rutile germanium dioxide [#136], scandium atom occupying a germanium lattice site (Sc<sub>Ge</sub>), charge 0, spin 1/2, about Cs symmetry, nucleus: Ge with 6 O at 1.81 to 1.95 Å, 1.95 Å from the atom with the most spin; PBEsol on HSE06 geometries; C<sub>Q</sub>(⁷³Ge): 18.4 MHz; Voronoi spin population of the atom: -0.004 electrons